An ordered monolayer of the amine C4H11N (R-NH2 → RNH2*, R = butyl) on bare CoSi2(111), ending in a Si-Co-Si trilayer (4.1 molecules per nm², 2 per cell) was studied in BEEF-vdW on rev-vdW-DF2 geometries (remark: not checked against measurements), where its substrate work function before coating equals 5.37 eV.